Calculated properties

optB86b-vdW on r2SCAN geometries gives vacancy-mediated migration of Si in zirconium monocarbide (No. 225) (on C's site, paired with a vacancy of C, rich limits set by the pure elements or spontaneous vacancies, ignoring other compounds) (remark: the same calculation in r2SCAN missed its lab check; diffusion in real samples may be far faster) a diffusion activation energy at the equilibrium vacancy concentration under Zr-rich conditions of 2.54 eV and a diffusion activation energy at the equilibrium vacancy concentration under C-rich conditions of 3.73 eV.